Simulation summary

DFT (PBEsol) run on ordered Zr0.5Hf0.5C (space group P-6m2, #187) finished: density = 8.247 g/cm^3, average distance from each atom to its closest neighbor = 2.216 Å, cell length a = 3.838 Å, lattice parameter c = 4.636 Å, average Hf-site bond length (4 nearest neighbors) = 2.241 Å